DFT results

Sr6TaO8 (strontium tantalum oxide) (space group #225) ((001) in-plane biaxial strain of -2%) was studied in DFT (PBEsol), where its density of electronic states g(E) within roughly 0.4 eV on either side of the Fermi level equals 0.303 states/eV per atom, its energy relative to the unstrained structure equals 7.987 meV/atom and its average in-plane normal stress (+ tensile, − compressive) equals -3.746 GPa.
Within PET-OMat-S (machine-learned potential), the Mn-Al compound Mn3Al5 (space group #123) is found to have a formation energy of -0.23 eV atom⁻¹.
Within r2SCAN meta-GGA, Hg2CdSeTe2 (space group #156) is found to have a cell length a of 4.554 angstrom, a length of lattice vector c of 11.14 angstrom, a density of 7.036 g cm⁻³ and a mean distance to the closest neighbouring atom of 2.763 angstrom.
Within rVV10, C3H3N7S3 (space group #2) (remark: doubtful) is found to have a directional harmonic mean hole mass ⟨1/m_h*⟩⁻¹ of 5.798 m_0.
Within r2SCAN meta-GGA, AlNb2Mo (space group Immm) is found to have a density of electronic states g(E) within roughly 0.2 eV on either side of the Fermi level of 0.771 states/eV per atom, an average electron speed at the Fermi level of 3.197 10⁵ m/s, a Voigt–Reuss–Hill shear modulus of 66.47 GPa, a VRH Young's modulus of 177.3 GPa, a Voigt-Reuss-Hill Poisson ratio ν_VRH of 0.334 and a v_L (polycrystal) of 5.916 km s⁻¹.
CsCaSbCl6 (space group #149) was studied in DFT (PBEsol), where its extinction coefficient at 193 nm equals 0.244.
Within MACE-MPA-0 (machine-learned potential), Hg3STe2 (space group P1) is found to have a mean atomic volume of 31.7 Å³ per atom.
La4Al3 (space group R-3) was studied in DFT (PBEsol), where its mean atomic volume equals 27.1 Å³ per atom.